Simulation summary

YHfB4 [P6/mmm] / PBEsol / intrinsic resistivity at 300 K 8 micro-ohm cm
CaMgLaAg [F-43m] / PBEsol / intrinsic resistivity at 300 K 35 micro-ohm cm